Calculated properties

[r²SCAN+U] trigonal LiSrMoF6 (lithium strontium molybdenum fluoride) (P312): bulk modulus = 58 GPa